First-principles data

| Crystal | Space group | Method | r2SCAN band gap before spin-orbit correction [eV] | experiment |
|---|---|---|---|---|
| silver lead chloride Ag4PbCl6 | Cm, monoclinic | r2SCAN meta-GGA | 1.96 | - |
| cesium copper tin fluoride CsCuSnF6 | P312, trigonal | r2SCAN meta-GGA | 0.51 | - |
| aluminum tin telluride Al4SnTe7 | Pmn21, orthorhombic | r2SCAN meta-GGA | 1.79 | - |
| barium tin telluride BaSn2Te3 | Pmc21, orthorhombic | r2SCAN meta-GGA | 0.76 | - |
| potassium indium zirconium fluoride KInZrF6 | P-31c, trigonal | r2SCAN meta-GGA | 3.59 | - |
| C8H9NO3 | P21, monoclinic | r2SCAN meta-GGA | 2.54 | - |
| BaReO4F | C2/m, monoclinic | r2SCAN meta-GGA | 4.40 | - |
| RaGa2Po4 | I422 | r2SCAN meta-GGA | 0.26 | - |
| Cs3Cu5O4 | P21/c | r2SCAN meta-GGA | 1.98 | - |
| silver scandium selenide AgScSe2 | P212121, orthorhombic | r2SCAN meta-GGA | 1.08 | - |
| BaSnGeO5 | C2/c | r2SCAN meta-GGA | 3.01 | - |
| rubidium yttrium bismuth selenide Rb3Y2BiSe6 | C2/m, monoclinic | r2SCAN meta-GGA | 2.82 | - |
| RbHgSbCl6 | P312, trigonal | r2SCAN meta-GGA | 2.71 | - |
| TiAt2Br | Amm2, orthorhombic | r2SCAN meta-GGA | 0.47 | - |
| thallium uranium oxide Tl2U2O7 | C2/m, monoclinic | r2SCAN meta-GGA | 1.73 | - |
| Ba(C2H2O4)(C2O4)·2H2O | C2/c, monoclinic | r2SCAN meta-GGA | 3.76 | - |
| YMgScSe4 | Imma | r2SCAN meta-GGA | 1.61 | - |
| ordered Sc0.125Ga0.875N | Cm, monoclinic | r2SCAN meta-GGA | 2.57 | - |
| RbNa2PS4 | P-421c, tetragonal | r2SCAN meta-GGA | 2.87 | - |
| K2U3Te4O18 | P-1, triclinic | r2SCAN meta-GGA | 2.22 | - |
| Rb2ZrSeS2 | Cmcm, orthorhombic | r2SCAN meta-GGA | 1.88 | - |
| Na2CdPdF6 | P21/c | r2SCAN meta-GGA | 1.97 | - |
| Li6AtBr5 | C2/m, monoclinic | r2SCAN meta-GGA | 4.71 | - |
| K7Cu3O8 | P-1 | r2SCAN meta-GGA | 1.36 | - |
| UO2(SeO4) | P21/c, monoclinic | r2SCAN meta-GGA | 2.59 | - |
| C12H6N4 | P-1, triclinic | r2SCAN meta-GGA | 2.87 | - |
| LiYI4 | C2/m | r2SCAN meta-GGA | 2.50 | - |
| aluminum oxide Al2O3 | Pnnm, orthorhombic | r2SCAN meta-GGA | 4.12 | Al2O3 (phase not stated): band gap 8.8 eV (direct) |
| Zn8Se7S | F-43m | r2SCAN meta-GGA | 1.91 | - |
| lithium gold nitride Li7AuN2 | Cmmm, orthorhombic | r2SCAN meta-GGA | 0.26 | - |
| potassium tantalum oxide K2Ta4O11 | R-3c, rhombohedral | r2SCAN meta-GGA | 3.87 | - |
| rubidium magnesium zinc chloride Rb2MgZnCl6 | R-3m, rhombohedral | r2SCAN meta-GGA | 4.27 | - |